First-principles data

EAM (force field) predicts that Fe6PtAu (space group P4/mmm) (+1.5% uniaxial strain along [110]) has a volume of 12.5 Å³ per atom. DFT (PBEsol) predicts that CoPtPd2Si4 (space group Pm) (-1% uniaxial strain along [010]) has a volume of 13.8 Å³ per atom.